Simulation summary

Compound	Symmetry	Case	Method	Remark	Result	lab value
wurtzite cadmium oxide	-	(10-10) biaxial strain, ε = +1.5%	HISS	-	calculated minimum direct band gap 1.847 eV; elastic strain energy 2.331 meV atom⁻¹; average in-plane stress (σ<sub>xx</sub> + σ<sub>yy</sub>)/2 (tensile > 0) 1.565 GPa	CdO (Fm-3m): smallest direct gap 2.22 eV (polycrystal, optical, degenerate n-type, annealed at 800 C, Burstein shifted, photocurrent spectroscopy)
orthorhombic strontium peroxide	Immm	under uniaxial strain of +2% in the [100] direction, other dimensions fixed	DFT-HSE06	-	calculated minimum direct band gap 4.413 eV; elastic strain energy 2.136 meV atom⁻¹; σ (uniaxial, tension positive) 2.453 GPa	-
tetragonal B<sub>2</sub>PN	P-4m2	-	DFT-HSE06	-	calculated minimum direct band gap 1.310 eV; arithmetic mean of the Voigt and Reuss shear moduli 231.6 GPa; modulus of elasticity (Hill average) 526.4 GPa; elastic tensor component C<sub>11</sub> 546.5 GPa; elastic tensor component C<sub>12</sub> 37.71 GPa; elastic tensor component C<sub>13</sub> 117.9 GPa	-
trigonal Sc<sub>2</sub>In<sub>3</sub>Ga<sub>3</sub>N<sub>8</sub>	P3m1	-	DFT-HSE06	-	calculated minimum direct band gap 1.581 eV	-
3R-YCuO<sub>2</sub>	-	+3% [11-20]/[1-100] shear strain	DFT-HSE06	-	calculated minimum direct band gap 4.050 eV	-
Cd3MgS3Te	R3m	-	LC-ωPBE	-	calculated minimum direct band gap 6.745 eV; arithmetic mean of the Voigt and Reuss shear moduli 18.92 GPa; modulus of elasticity (Hill average) 51.46 GPa; elastic tensor component C<sub>11</sub> 91.85 GPa; elastic tensor component C<sub>12</sub> 48.28 GPa; elastic tensor component C<sub>13</sub> 43.59 GPa	-
SnSi2	I41/amd	-0.75% biaxial strain in the (001) plane	r2SCANh	-	calculated minimum direct band gap 0.717 eV	-
orthorhombic MgLi<sub>2</sub>SiSe<sub>4</sub>	Pmn2<sub>1</sub>	-	DD-r2SCANH	-	calculated minimum direct band gap 4.343 eV	-
trigonal In<sub>3</sub>GaAl<sub>2</sub>As<sub>6</sub>	P3m1	-	DFT-PBEsol	doubtful: the gap is so narrow that the bands may be crossed or inverted	calculated minimum direct band gap 0.043 eV	-
orthorhombic ordered Si<sub>0.5</sub>Ge<sub>0.5</sub>	Pnnm	-	evGW@r2SCAN	-	calculated minimum direct band gap 1.075 eV	-
orthorhombic NaCuSe	Cmcm	pressure: 2 GPa	DFT-PBEsol	-	calculated minimum direct band gap 1.769 eV	-
trigonal BaMg<sub>2</sub>N<sub>2</sub>	P-3m1	pressure: 12 GPa	DFT-HSE06	-	calculated minimum direct band gap 2.147 eV	-